DFT results

At the rev-vdW-DF2 level, the step RuCl4* + B* → RuCl3* + BCl* on Ru(0001) with a preadsorbed B coverage of 23.6 nm⁻² (slab area 1.02 × 10⁻¹⁴ cm² per cell) (remark: this method missed its lab check on clean surfaces' barriers; the surface itself rearranges; a bond is so stretched that an adsorbate may be little more than its pieces; an adsorbed state may be short-lived; the layer has a lower arrangement that the search missed; the barrier may be far too high, as the path may not begin at the reactant's lowest pose; the search may have missed a lower arrangement of the layer; the barrier may be far too high, as the top wasn't joined to the reactant; the barrier may be too low, as DFT didn't follow the whole path; no saddle, as the path falls straight to the products) shows an energy of the highest point on the proposed path relative to the reactants adsorbed separately of 0.78 eV.